Simulation summary

Formula	System	Functional	Remark	Phononic thermal conductivity at 300 K with 1 × 10¹⁷ defects per cubic centimeter [W/(m·K)]	Phonon thermal conductivity at 300 K and a defect density of 1 × 10¹⁸ cm⁻³ [W/(m·K)]	Lattice thermal conductivity (LTC) with 1 × 10^19 defects/cm^3 at T = 300 K [W/(m·K)]	κ_L at 300 K with 1 × 10²⁰ defects/cm³ [W/(m·K)]
4H-SiC	Ru replacing C (Ru_C), 4H polytype, C(k) site, charge state 0, orientation-averaged	HSE06 (partly with r²SCAN force constants) + T-matrix and Boltzmann transport	the same calculation in r2SCAN missed its lab check; from a small supercell, whose images affect the defect strongly; rough, as it relaxed to another structure than r2SCAN's; that move may be an artifact of one k-point	466	427	306	141